DFT results

- YScO3 (space group Ibca), (011) surface, ending in Y2Sc2O6 over O, from the bulk band edges: HSE06 E_vac − E_VBM 5.90 eV